Computed values

HSE06 predicts that Zn on Al's site next to a vacancy of Al in α-Al2O3 (space group R-3c) (charge -2, spin 1, about C1 symmetry, nucleus: O with 4 Al at 1.85 to 2.08 Å, 2.29 Å from the atom with the most spin) has a ¹⁷O A-tensor eigenvalue of smallest magnitude of -5.42 MHz, an intermediate-magnitude principal value of the ¹⁷O hyperfine tensor of -5.50 MHz, a ¹⁷O principal hyperfine coupling constant (largest in magnitude) of -39.9 MHz and a core spin-polarisation contribution to A_iso(¹⁷O) of 9.34 MHz.
HSE06 predicts that a La-for-Hf substitution in ferroelectric orthorhombic HfO2 (charge +2, spin 3/2, about C1 symmetry, nucleus: O with 1 O at 2.08 Å and 4 Hf at 2.20 to 2.32 Å, 6.33 Å from the atom with the most spin) (remark: a lower, rearranged state exists; the ground state is unsure; the defect's images may have set the spin's place; the electron may be partly the host's own) has a ¹⁷O A-tensor eigenvalue of smallest magnitude of -1.63 MHz, an intermediate-magnitude principal value of the ¹⁷O hyperfine tensor of -1.77 MHz, a ¹⁷O principal hyperfine coupling constant (largest in magnitude) of -66.7 MHz and a core spin-polarisation contribution to A_iso(¹⁷O) of 18.5 MHz.